{"formula": "tetragonal (P42/nmc) ZrO2", "case": "clamped to the polar phase's (001) plane at 0% biaxial strain, in its own lowest orientation", "xc": "DFT-LDA", "remark": "the same calculation in r2SCAN+rVV10 missed its lab check", "energy relative to the polar Pca21 film [meV per formula unit]": 22.7}
{"formula": "polar orthorhombic (Pca21) HfO2 with Mg on 3.12% of the cation sites and compensating vacancies on 1.56% of the O sites", "case": "clamped to the polar phase's (001) plane at +1% biaxial strain, in its own lowest orientation, one quasi-random Hf31MgO63 cell", "xc": "r²SCAN", "remark": "not checked against measurements", "energy relative to the polar Pca21 film [meV per formula unit]": -5.8}
{"formula": "antipolar orthorhombic Pbca Hf0.5Zr0.5O2 with an yttrium cation fraction of 6.25% and a compensating oxygen-vacancy concentration of 1.56% of O sites", "case": "clamped to the polar phase's (111) plane at -2% biaxial strain, in its own lowest orientation, one quasi-random Hf15Zr15Y2O63 cell", "xc": "r²SCAN", "remark": "not checked against measurements", "energy relative to the polar Pca21 film [meV per formula unit]": -9.8}
{"formula": "tetragonal P42/nmc Hf0.5Zr0.5O2 with Ti substituting 6.25% of the cations", "case": "clamped to the polar phase's (001) plane at 0% biaxial strain, in its own lowest orientation, one quasi-random Hf15Zr15Ti2O64 cell", "xc": "HSE06 on r2SCAN+rVV10 geometries", "remark": "the same calculation in r2SCAN+rVV10 missed its lab check", "energy relative to the polar Pca21 film [meV per formula unit]": 36.1}
{"formula": "Ge-doped m-ZrO2 (P21/c), 6.25 cat% Ge", "case": "clamped to the polar phase's (001) plane at -1% biaxial strain, in its own lowest orientation, one quasi-random Zr30Ge2O64 cell", "xc": "r2SCAN+rVV10", "remark": "not checked against measurements", "energy relative to the polar Pca21 film [meV per formula unit]": -19.1}
{"formula": "Ge-doped m-Hf0.5Zr0.5O2 (P21/c), 6.25 cat% Ge", "case": "clamped to the polar phase's (111) plane at -2% biaxial strain, in its own lowest orientation, one quasi-random Hf15Zr15Ge2O64 cell", "xc": "r²SCAN", "remark": "not checked against measurements; the monoclinic phase is strongly distorted", "energy relative to the polar Pca21 film [meV per formula unit]": -39.1}
{"formula": "antipolar orthorhombic (Pbca) ZrO2 with Sr on 3.12% of the cation sites and compensating vacancies on 1.56% of the O sites", "case": "clamped to the polar phase's (111) plane at -2% biaxial strain, in its own lowest orientation, one quasi-random Zr31SrO63 cell", "xc": "r2SCAN+rVV10", "remark": "not checked against measurements", "energy relative to the polar Pca21 film [meV per formula unit]": -22.2}
{"formula": "antipolar orthorhombic Pbca Hf0.5Zr0.5O2 with a scandium cation fraction of 6.25% and a compensating oxygen-vacancy concentration of 1.56% of O sites", "case": "clamped to the polar phase's (001) plane at -1% biaxial strain, in its own lowest orientation, one quasi-random Hf15Zr15Sc2O63 cell", "xc": "r2SCAN+rVV10", "remark": "not checked against measurements", "energy relative to the polar Pca21 film [meV per formula unit]": -18.8}
{"formula": "t-Hf0.5Zr0.5O2 (P42/nmc)", "case": "clamped to the polar phase's (001) plane at +1% biaxial strain, in its own lowest orientation, one quasi-random Hf16Zr16O64 cell", "xc": "GGA-PBEsol", "remark": "the same calculation in r2SCAN+rVV10 missed its lab check", "energy relative to the polar Pca21 film [meV per formula unit]": 59.7}
{"formula": "tetragonal (P42/nmc) HfO2", "case": "clamped to the polar phase's (011) plane at -1% biaxial strain, in its own lowest orientation", "xc": "DFT-LDA", "remark": "the same calculation in r2SCAN+rVV10 missed its lab check; the tetragonal cell is distorted, and is tetragonal only on average", "energy relative to the polar Pca21 film [meV per formula unit]": 57.6}
{"formula": "Sc-doped tetragonal (P42/nmc) ZrO2 with Sc on 6.25% of cation sites and compensating vacancies on 1.56% of O sites", "case": "clamped to the polar phase's (111) plane at +1% biaxial strain, in its own lowest orientation, one quasi-random Zr30Sc2O63 cell", "xc": "HSE06 on r2SCAN+rVV10 geometries", "remark": "the same calculation in r2SCAN+rVV10 missed its lab check", "energy relative to the polar Pca21 film [meV per formula unit]": 17.8}
{"formula": "Ti-doped polar orthorhombic ZrO2 (Pca2₁) with Ti on 6.25% of cation sites", "case": "clamped to the polar phase's (001) plane at +1% biaxial strain, in its own lowest orientation, one quasi-random Zr30Ti2O64 cell", "xc": "r2SCAN+rVV10", "remark": "not checked against measurements", "energy relative to the polar Pca21 film [meV per formula unit]": -4.2}
{"formula": "Hf0.5Zr0.5O2:Gd (6.25 cat%) in the monoclinic P21/c phase with compensating V_O on 1.56% of sites", "case": "clamped to the polar phase's (001) plane at +1% biaxial strain, in its own lowest orientation, one quasi-random Hf15Zr15Gd2O63 cell", "xc": "r²SCAN", "remark": "not checked against measurements", "energy relative to the polar Pca21 film [meV per formula unit]": -36.4}
{"formula": "antipolar orthorhombic Pbca ZrO2 with a gadolinium cation fraction of 6.25% and a compensating oxygen-vacancy concentration of 1.56% of O sites", "case": "clamped to the polar phase's (111) plane at +2% biaxial strain, in its own lowest orientation, one quasi-random Zr30Gd2O63 cell", "xc": "DFT-LDA", "remark": "not checked against measurements", "energy relative to the polar Pca21 film [meV per formula unit]": -6.7}
{"formula": "Ce-doped polar orthorhombic ZrO2 (Pca2₁) with Ce on 6.25% of cation sites", "case": "clamped to the polar phase's (111) plane at +3% biaxial strain, in its own lowest orientation, one quasi-random Zr30Ce2O64 cell", "xc": "DFT-LDA", "remark": "not checked against measurements", "energy relative to the polar Pca21 film [meV per formula unit]": 0.0}
{"formula": "polar orthorhombic (Pca21) ZrO2 with Si on 6.25% of the cation sites", "case": "clamped to the polar phase's (001) plane at -2% biaxial strain, in its own lowest orientation, one quasi-random Zr30Si2O64 cell", "xc": "r2SCAN+rVV10", "remark": "not checked against measurements", "energy relative to the polar Pca21 film [meV per formula unit]": -4.5}